Simulation summary

the gas-phase dissociation HfCl2(NMe2) → HfCl(NMe2) + Cl was studied in CCSD(T)//ωB97X-D3(BJ) (remark: not checked against measurements; the spin-orbit correction may lower a closed shell slightly too much), where its bond dissociation energy at 0 K equals 5.08 eV.

Within PBEsol, the Σ13 (320)[001] symmetric tilt grain boundary in diamond-cubic Si (remark: from thin grains and few k-points, so it can be tenths of an eV off) is found to have a highest occupied level relative to the bulk valence band maximum of 0.03 eV and a lowest unoccupied level relative to the bulk conduction band minimum of 0.06 eV.